Simulation summary

formula; system; functional; remark; infrared intensity (per cell, summed over both in-plane directions) [km/mol]
α-cristobalite SiO2(101) with 4.9 single silanols per nm²; band of the torsion of OH bonded to Hf (one mode per cell) at the reacting site before the step Hf-O-H* + InMe3 → Hf-O-InMe2* + CH4 (earlier: HfCl4 binds at O-H and loses Cl as HCl, then H2O replaces the grafted group's Cl with OH, releasing HCl (three times)), 1.6 nm² cell; GGA-PBEsol; "not checked against measurements; less sure, as it couples to atoms that were held; rough, from few k-points"; 9.2